| Crystal | Case | Theory | Remark | Result |
|---|---|---|---|---|
| free-standing Hf0.5Zr0.5O2 slab (parent phase: monoclinic P21/c, orientation: (001), cation layers: 6) | Hf and Zr in alternate planes, 2×1 cell, bare, doped with 1 N for O and 1 F for O per 53 Å² cell, dopants in the middle layers | PBEsol on r2SCAN+rVV10 geometries | not checked against measurements | E_sol(N), HF and NH3 consumed, H2O released 1.707 eV per N |
| free-standing HfO2 slab (parent phase: monoclinic P21/c, orientation: (111), cation layers: 6) | bare, doped with 2 N for O and 1 O vacancy per 49 Å² cell, dopants in the outermost cation layer | LDA on r2SCAN+rVV10 geometries | not checked against measurements | solution energy with NH3 consumed and H2O released 2.636 eV per N; vacuum-level offset of the doped film minus that of the undoped film (dopant-side face relative to the opposite face) -0.66 eV |